crystal & case & functional & remark & C-H bond length in the transition state (breaking bond) [angstrom] & magnitude of the imaginary frequency at the transition state in the rigid-slab approximation [1/cm] & Q_ads^TS (Bader, net) [e] & ΔZPE‡ (forward) [eV] \\
\hline
the reaction Pt(MeCp)(CH3)3* → Pt(cyclo[C(CH2)CHCHCHCH])(CH3)3* + H* on Pt(111) & - & rev-vdW-DF2 & - & 1.68 & 419 & 0.44 & -0.15 \\
reaction Ru(cymene)(chd)* → Ru(cyclo[C(CH(CH2)(CH3))CHCHC(CH3)CHCH])(chd)* + H* on Ru(10-15) precovered with 5.9 O per nm² & 1.69 nm² cell, chd: 1,3-cyclohexadiene, cymene: p-cymene & rev-vdW-DF2 & the layer rearranges into a higher form than its reference, and a lower one may exist; the search may have missed a lower arrangement of the layer & 1.53 & 810 & -0.26 & -0.12 \\
CH3CH2I* → CH3CHI* + H* on Rh(111) already carrying 3.0 × 10¹⁴ CH2CHCH2/cm² & 1.01 nm² cell & rev-vdW-DF2 & the barrier may be too high, as the path starts above the reactants' lowest state & 1.41 & 730 & 0.06 & -0.14 \\